First-principles data

DFT-r2SCAN gives Zr5AgHg2 (space group P-4m2) a volume of 21.3 Å³/atom. r2SCAN+rVV10 predicts that the (110) orthorhombic AgInS2 surface has a surface energy of 0.56 J/m2. DFT-r2SCAN gives the (100) surface of NaSr4O4F (space group I4/m) a surface energy of 0.70 J/m2. r2SCAN+rVV10 gives Ga4SbAsP2 (space group I-4) a magnetic moment of 0.00 μB/atom. r2SCANh predicts that PbGe51 (space group P1) has a density of 5.44 g/cm³ and an energy above competing phases of 62 meV/atom. DFT-r2SCAN predicts that MoO(PO4) (space group P4/n) has a bulk modulus of 53 GPa. r2SCAN+rVV10 gives NaInGeSe4 (space group Pnma) a bulk modulus of 30 GPa. r2SCAN+rVV10 predicts that the (10-1) RuOsTe4 surface (space group P2_1/c) has a surface energy of 1.50 J/m2.